Task: estimate the LDA result for the (010) surface of NbMo (Cmmm) (18.2 Å film).
Answer: work function 4.77 eV

Task: estimate the PBE result for a (1 0 0) slab of N2NbTa (Imm2, No. 44) (5.9 Å thick layer).
Answer: work function 4.20 eV